DFT results

At the r²SCAN+rVV10 level, polar orthorhombic HfO$_{2}$ (space group 29) with a cation-site Ce fraction of 18.8% (stress-free, single Hf$_{26}$Ce$_{6}$O$_{64}$ special quasirandom structure, collective polarization reversal through the Pbcm intermediate with oxygen crossing the cation planes) (remark: not checked against measurements) shows a polarization switching barrier of 145.1 meV per formula unit, an energy of the switched state referenced to the as-built state, dopants staying on the same sites of 1.1 meV per formula unit and a switched charge density along c divided by two (P$_{s}$) of 73.0 μC/cm².

At the r²SCAN+rVV10 level, polar orthorhombic HfO$_{2}$ (space group 29) with a cation-site Zr fraction of 50% (stress-free, single Hf$_{16}$Zr$_{16}$O$_{64}$ special quasirandom structure, collective polarization reversal through the Pbcm intermediate with oxygen crossing the cation planes) (remark: not checked against measurements) shows a polarization switching barrier of 147.9 meV per formula unit, an energy of the switched state referenced to the as-built state, dopants staying on the same sites of 0.0 meV per formula unit and a switched charge density along c divided by two (P$_{s}$) of 67.3 μC/cm².

At the r²SCAN+rVV10 level, Mg-substituted polar orthorhombic ZrO$_{2}$ with Mg on 3.12% of cation sites and 1.56% of the O sites vacant to compensate it ((001)-oriented film at +3% epitaxial strain, biaxial, one Zr$_{31}$MgO$_{63}$ special quasirandom structure, uniform switching in which polar layers become spacers and vice versa) (remark: not checked against measurements; the path passes a structure below both polar states) shows a polarization switching barrier of 9.3 meV per formula unit.

At the r²SCAN+rVV10 level, polar orthorhombic (Pca21) ZrO2 with Y on 6.25% of the cation sites and compensating vacancies on 1.56% of the O sites ((001) film at -1% biaxial strain, one quasi-random Zr30Y2O63 cell, uniform polarization reversal with oxygen crossing the cation planes, through Pbcm) (remark: not checked against measurements) shows a polarization switching barrier of 132.6 meV per formula unit, an energy of the switched state referenced to the as-built state, dopants staying on the same sites of 2.3 meV per formula unit and a switched charge density along c divided by two (P$_{s}$) of 66.0 μC/cm².

At the LDA level, Pca21-phase Hf$_{0.5}$Zr$_{0.5}$O$_{2}$ doped with 6.25% Y and 3.12% Ti (cation-site basis) and containing 1.56% compensating O vacancies (O-site basis) (zero external stress, single Zr$_{15}$Hf$_{14}$Y$_{2}$TiO$_{63}$ SQS cell, concerted ferroelectric switching via tetragonal geometry) (remark: not checked against measurements) shows a polarization switching barrier of 27.3 meV per formula unit, an energy of the switched state referenced to the as-built state, dopants staying on the same sites of 1.9 meV per formula unit and a switched charge density along c divided by two (P$_{s}$) of 51.0 μC/cm².

At the LDA level, Pca21-phase Hf$_{0.5}$Zr$_{0.5}$O$_{2}$ doped with 6.25% Al and 3.12% Ge (cation-site basis) and containing 1.56% compensating O vacancies (O-site basis) (zero external stress, single Zr$_{15}$Hf$_{14}$Al$_{2}$GeO$_{63}$ SQS cell, concerted ferroelectric switching via tetragonal geometry) (remark: not checked against measurements; the tetragonal structure is distorted) shows a polarization switching barrier of 54.2 meV per formula unit, an energy of the switched state referenced to the as-built state, dopants staying on the same sites of 49.3 meV per formula unit and a switched charge density along c divided by two (P$_{s}$) of 43.0 μC/cm².

At the HSE06 on r²SCAN+rVV10 geometries level, polar orthorhombic (Pca21) HfO2 with Al on 6.25% of the cation sites, compensating vacancies on 1.56% of the O sites and uncompensated vacancies on 1.56% of the O sites (stress-free, one quasi-random Hf30Al2O62 cell, uniform polarization reversal with the polar and spacer layers swapping roles) (remark: not checked against measurements) shows a polarization switching barrier of 67.5 meV per formula unit.

At the PBEsol level, polar orthorhombic Hf$_{0.5}$Zr$_{0.5}$O$_{2}$ doped with 6.25% Y (cation-site basis) with both compensating (1.56%) and uncompensated (3.12%) vacancies on the O sites (zero external stress, single Hf$_{15}$Zr$_{15}$Y$_{2}$O$_{61}$ SQS cell, concerted ferroelectric switching via tetragonal geometry) (remark: not checked against measurements) shows a polarization switching barrier of 42.5 meV per formula unit, an energy of the switched state referenced to the as-built state, dopants staying on the same sites of 19.8 meV per formula unit and a switched charge density along c divided by two (P$_{s}$) of 48.9 μC/cm².